DFT results

formula, symmetry, case, theory, mean outward shift of the defect site's first shell of neighbours [Å], largest shift of a host atom [Å]
Co3AlSi5, P-1, "neutral Si on the Co site (next to 1 Al and 7 Si), 36-site supercell", DFT (r2SCAN), 0.141, 0.164
Mn2CoAl3, P4/mmm, "neutral Co on the Mn site, 24-site supercell", DFT (r2SCAN), -0.006, 0.017